Within PBEsol+U, Zn substituting for Al in In2GaAlN4 (P3m1) (1 in 4) is found to have a calculated largest Eg near the Fermi energy of 0.476 eV and a calculated highest occupied to lowest unoccupied eigenvalue gap of 0.000 eV. A nanosheet of WMoSe4 (C2/m) (2-layer slab) was studied in r²SCAN+D3(BJ), where its EA equals 3.88 eV. rhombohedral lithium metaniobate(11-20) surface (R3c) (5.2 Å slab) was studied in DFT-PBE, where its mean distance to the closest neighbouring atom equals 1.880 Å, its extent of the slab's atomic coordinates along the surface normal equals 4.437 Å and its shortest nearest-neighbor distance equals 1.777 Å. A platinum-on-rhodium substitution in C15 CaRh2 (1 out of 16) was studied in DFT-PBE, where its density of states within about 0.4 eV of the Fermi energy equals 0.985 states/eV per atom. Ge2BiSbTe5(010) surface (Cm) (6.2 Å slab) was studied in hybrid DFT (HSE06) (remark: doubtful: differences from other cells or methods may come from unequal k-meshes, smearings or other settings), where its EA equals 3.77 eV. Within r²SCAN+rVV10, a nanosheet of lanthanum oxide iodide (P4/nmm) (2-layer slab) is found to have an ionisation energy of 6.83 eV. A neutral vacant sulfur site (site 1 of 4) in Sn4S5Se3 (Cm) (relative to the pure elements, supercell of 24 atoms) was studied in PBE+D3(BJ), where its E_form equals 1.78 eV. An arsenic-on-nitrogen substitution in TaRuN (P4/nmm) (1 out of 8) was studied in DFT-PBE, where its density of states within about 0.4 eV of the Fermi energy equals 0.588 states/eV per atom.